Simulation summary

Task: estimate the DFT (r2SCAN) result for V_O near the a-Al2O3/β-Ga2O3(-201) interface (1.1 Å into the amorphous Al2O3 from interface 1) (remark: one site in one model; shallow levels aren't counted; a lower structure may be missing).
Answer: stable charge with the Fermi level at the VBM of β-Ga2O3 2 e and stable charge with the Fermi level at the CBM of β-Ga2O3 0.00 e